## ordered AgBr0.5I0.5 (space group P63mc, No. 186)
PET-OMAD-S+D3(BJ) (machine-learned potential) results
atomic volume: 26.5 Å³ per atom

## ordered CuBSTe0.5Se0.5 (space group C2, No. 5)
PET-OMat-S (machine-learned potential) results
atomic volume: 16.7 Å³ per atom